Calculated properties

- orthorhombic RuZr₂NbN₄ in Cmmm, No. 65: DFT-PBEsol E_f -1.1 eV atom⁻¹